Calculated properties

When SnVS2 (R-3m) is calculated with r2SCAN, the maximum integrated spin magnetization within an atomic sphere is 1.45 μ_B. We ran r2SCAN+U+rVV10 on Pm2MnCl8 (C2/m) and found that its mean atomic volume is 25.2 Å³ per atom. We ran r2SCAN on CsCl-type LiPd (Pm-3m) and found that its C11 is 107 GPa, its C12 is 69.4 GPa and its C44 is 44.2 GPa. When CsInMo2O8 (P-3m1) is calculated with r2SCAN, the avg. Bader vol. (Cs) is 36.0 Å3, the avg. Bader vol. (In) is 11.4 Å3, the avg. Bader vol. (Mo) is 11.6 Å3 and the avg. Bader vol. (O) is 19.0 Å3. When Mo2CrGa (Ama2) is calculated with r2SCAN, the per-atom electron population of the occupied Ga(4p) states is 2.4 and the occupied Ga 4p band center relative to the Fermi level is -3.40 eV. When Y2FeAlO6 (P21/c) is calculated with r2SCAN+U, the first-order pressure coefficient of the electronic gap is -0.3 meV/GPa, the calculated ∂E_g/∂(ln V) is 0.06 eV, the calculated direct-gap volume deformation potential a_V is 0.06 eV, the logarithmic volume derivative of the magnetic moment is 0.03 and the inverse volume compressibility is 203 GPa. We ran r2SCAN on BiMgGa2O6 (C2/c) and found that its B/G is 2.28, its speed of sound (longitudinal) is 5.56 km s⁻¹, its sound velocity v_T (shear mode) is 2.93 km s⁻¹, its mean sound speed is 3.27 km s⁻¹, its Debye characteristic temperature is 420 K and its amorphous limit of the lattice thermal conductivity is 1.2 W/m-K. We ran r2SCAN on Mg6IrPd5 (Cmmm) and found that its avg. Bader vol. (Mg) is 5.3 Å3, its avg. Bader vol. (Ir) is 29.1 Å3 and its avg. Bader vol. (Pd) is 24.8 Å3.